First-principles data

YCuAl [P-62m], r2SCAN structure by r2SCAN -> Fermi velocity averaged over the Fermi surface 4.49 ×10⁵ m/s
Pd3Bi2S2 [C2/m], r2SCAN structure, axes c < b < a by LAK -> Fermi velocity averaged over the Fermi surface 6.53 ×10⁵ m/s
ScRu6P4 [P-6m2], r2SCAN structure by LAK -> Fermi velocity averaged over the Fermi surface 3.90 ×10⁵ m/s
NiAs-type PtBi [P63/mmc], r2SCAN structure by PBEsol -> Fermi velocity averaged over the Fermi surface 9.97 ×10⁵ m/s
InMo6S8 [R-3], r2SCAN structure by HSE06 -> Fermi velocity averaged over the Fermi surface 2.29 ×10⁵ m/s
Mo5Ge3 [I4/mcm], r2SCAN structure by r²SCAN + SOC -> Fermi velocity averaged over the Fermi surface 3.37 ×10⁵ m/s
NiAsSe [P2_13], r2SCAN structure by HSE06 -> Fermi velocity averaged over the Fermi surface 5.07 ×10⁵ m/s
Mg2Au [Pnma], r2SCAN structure, axes b < a < c by HSE06 -> Fermi velocity averaged over the Fermi surface 12.0 ×10⁵ m/s
Zr2Cu [C2/m], r2SCAN structure, axes b < c < a by LAK -> Fermi velocity averaged over the Fermi surface 2.87 ×10⁵ m/s
Ca5Ir [Pnma], r2SCAN structure, axes c < a < b by HSE06 -> Fermi velocity averaged over the Fermi surface 4.64 ×10⁵ m/s
orthorhombic osmium diboride [Pmmn], r2SCAN structure, axes a < c < b by PBEsol -> Fermi velocity averaged over the Fermi surface 6.43 ×10⁵ m/s
YNb6Sn6 [P6/mmm], r2SCAN structure by HSE06 -> Fermi velocity averaged over the Fermi surface 5.75 ×10⁵ m/s
BaAu2 [P6/mmm], r2SCAN structure by LAK -> Fermi velocity averaged over the Fermi surface 8.66 ×10⁵ m/s
Ta6Zn7 [R-3m], r2SCAN structure by r²SCAN + SOC -> Fermi velocity averaged over the Fermi surface 3.41 ×10⁵ m/s
LiCu2P2 [I4/mmm], r2SCAN structure by r2SCAN -> Fermi velocity averaged over the Fermi surface 8.44 ×10⁵ m/s
CaRu2Ge2 [I4/mmm], r2SCAN structure by LAK -> Fermi velocity averaged over the Fermi surface 4.41 ×10⁵ m/s
η-phase (Nb3Ni2Si), r2SCAN structure by r²SCAN + SOC -> Fermi velocity averaged over the Fermi surface 1.42 ×10⁵ m/s
Mg3Au [P63cm], r2SCAN structure by LAK -> Fermi velocity averaged over the Fermi surface 9.85 ×10⁵ m/s
ZrSb [P213], r2SCAN structure by HSE06 -> Fermi velocity averaged over the Fermi surface 6.46 ×10⁵ m/s
Ca2Hg [Pnma], r2SCAN structure, axes b < a < c by r²SCAN + SOC -> Fermi velocity averaged over the Fermi surface 3.38 ×10⁵ m/s
LaIrSi [P2_13], r2SCAN structure by LAK -> Fermi velocity averaged over the Fermi surface 4.59 ×10⁵ m/s
TaPtTe5 [Cmcm], r2SCAN structure, axes a < b < c by r2SCAN (remark: without dispersion, so weakly bound layers or chains may lie too far apart) -> Fermi velocity averaged over the Fermi surface 7.75 ×10⁵ m/s
Li2AuGa [F-43m], r2SCAN structure by PBEsol -> Fermi velocity averaged over the Fermi surface 10.7 ×10⁵ m/s
PbPt2O4 [P-1], r2SCAN structure, axes a < b < c by r2SCAN -> Fermi velocity averaged over the Fermi surface 4.25 ×10⁵ m/s